Calculated properties

Crystal  Symmetry  Case  Functional  Remark  V/N [Å³ per atom]
Mg3 Pb3 Se5 Te1  P3m1  -  PBEsol  -  32.3
Au2InGa2  P63/mmc  +2% uniaxial strain along [0001]  optB86b-vdW  -  20.6
Al1 Li1 Pd1 Zr1  F-43m  -  PET-OMat-S (machine-learned potential)  -  16.1
Bi2 S2 Sb1  C2/m  ε_biax = +3% in the (001) plane  CHGNet 0.3.0 (machine-learned potential)  doubtful: it relaxed to a cell whose proportions differ from the given one's by over 8%  29.9